Calculated properties

We ran vdW-DF2 on Ba<sub>2</sub>ScAsS<sub>2</sub>O<sub>4</sub> (space group I4/mmm) (remark: doubtful: the cell and its end members may not have kept one structure) and found that its energy of mixing ΔE<sub>mix</sub> (reference states: Ba<sub>2</sub>ScAsO<sub>6</sub> and Ba<sub>2</sub>ScAsS<sub>6</sub>, both in space group Fm-3m) is 259.7 meV per atom.